First-principles data

K2Na2HgAs2 [R-3m], (11-20) surface, 13.3-Å-thick slab by HSE06 => calculated minimum vertical band gap 1.024 eV
InGa3P3As [R3m], (11-20) surface, 4.0-Å-thick slab by HSE06 => calculated minimum vertical band gap 2.639 eV
Ga3TeSeS [Cm], two-dimensional (2D) nanosheet, N = 2 layers by HSE06+D3 => calculated minimum vertical band gap 2.047 eV
Fr5Br4I [Immm], (100) surface, 10.5 Å film by HSE06 => calculated minimum vertical band gap 4.150 eV
Hf3S2Se2Te2 [C2] by LDA (remark: doubtful: the gap is so narrow that the bands may be crossed or inverted) => calculated minimum vertical band gap 0.826 eV
germanium disulfide (GeS2) [Fdd2], (100) surface, 11.9-Å-thick slab by HSE06 (remark: doubtful: the cells may differ in a second way, such as a distortion that only some of them made, so their differences needn't come from the stated change) => calculated minimum vertical band gap 2.863 eV
BaCaSi [Pnma], (100) surface, 16.9-Å-thick slab by r2SCAN (remark: doubtful: the gap is so narrow that the bands may be crossed or inverted) => calculated minimum vertical band gap 0.162 eV
aragonite CaCO3 [Pnma] by HSE06 => calculated minimum vertical band gap 6.276 eV